Computed values

revPBE predicts that Fe2Mn in Cmmm, No. 65 (under biaxial strain of +1.5% in the (001) plane) has a calculated VBM–CBM gap of 0.00 eV.